r2SCAN meta-GGA run on cubic Y2O3 (space group Ia-3), N_{O}–Ge_{Y} complex finished: pair binding energy for Ge_{Y}^• + N_{O}^••• → (Ge_{Y}-N_{O})^•••• (energy cost of separating the pair) = 1.01 eV, pair binding energy for Ge_{Y}^• + N_{O}^•• → (Ge_{Y}-N_{O})^••• (energy cost of separating the pair) = 1.14 eV, pair binding energy for Ge_{Y}^• + N_{O}^× → (Ge_{Y}-N_{O})^• (energy cost of separating the pair) = 1.04 eV, pair binding energy for Ge_{Y}^• + N_{O}′ → (Ge_{Y}-N_{O})^× (energy cost of separating the pair) = 1.37 eV, pair binding energy for Ge_{Y}′ + N_{O}′ → (Ge_{Y}-N_{O})′′ (energy cost of separating the pair) = 0.44 eV
HSE06 hybrid DFT run on diamond cubic Si, Li_{i}–B_{Si} complex finished: pair binding energy for EF at the VBM (energy cost of separating the pair) = 0.49 eV, pair binding energy for EF at midgap (energy cost of separating the pair) = 0.49 eV, pair binding energy for EF at the CBM (energy cost of separating the pair) = 0.49 eV, pair binding energy for neutral defects (energy cost of separating the pair) = 1.63 eV
r2SCAN meta-GGA run on baddeleyite-type HfO2, F_{i}–Al_{Hf} complex (remark: Al_Hf–F_i can rearrange into a lower defect; F_i can rearrange into a lower defect) finished: pair binding energy for Al_{Hf}′ + F_{i}′ → (Al_{Hf}-F_{i})′′ (energy cost of separating the pair) = 0.09 eV
r2SCAN meta-GGA run on HfSiO4 (space group I41/amd), Si on Hf's site next to Y on Hf's site finished: pair binding energy for Si_{Hf}^• + Y_{Hf}′ → (Si_{Hf}-Y_{Hf})^× (energy cost of separating the pair) = 0.42 eV, pair binding energy for Si_{Hf}^× + Y_{Hf}′ → (Si_{Hf}-Y_{Hf})′ (energy cost of separating the pair) = 0.10 eV, pair binding energy for Si_{Hf}′ + Y_{Hf}′ → (Si_{Hf}-Y_{Hf})′′ (energy cost of separating the pair) = 0.07 eV, pair binding energy for Si_{Hf}′′ + Y_{Hf}′ → (Si_{Hf}-Y_{Hf})′′′ (energy cost of separating the pair) = -0.35 eV